(11-20)-oriented La2Cu2GeSn surface (P-6m2), 4.4 Å slab / r²SCAN / electron affinity: 3.39 eV
RbKSe5 (Cm), (010) surface, 21.0 Å film / rev-vdW-DF2 (remark: doubtful: the cells may differ in a second way, such as a distortion that only some of them made, so their differences needn't come from the stated change) / electron affinity: 3.63 eV
(100)-oriented ordered Cd0.2Hg0.8Te surface (Imm2), 6.9 Å slab / r²SCAN (remark: doubtful: the cells may differ in a second way, such as a distortion that only some of them made, so their differences needn't come from the stated change) / electron affinity: 3.99 eV
(110)-oriented BaZnOS surface (Pca2_1), 10.2 Å slab / r²SCAN / electron affinity: 1.85 eV
(010)-oriented NaSO2Br surface (P2_1/m), 5.5 Å slab / LDA / electron affinity: 4.83 eV
SrWO4, (010) film, about 12 Å thick (on the ordered crystal's own axes), with Se for the outermost O / r²SCAN / electron affinity: 4.49 eV
(11-20)-oriented KCaBiI6 surface (P312), 15.8 Å slab / PBEsol / electron affinity: 4.09 eV
(100)-oriented MgZn2S3 surface (Cmc2_1), 5.8 Å slab / HISS / electron affinity: 2.90 eV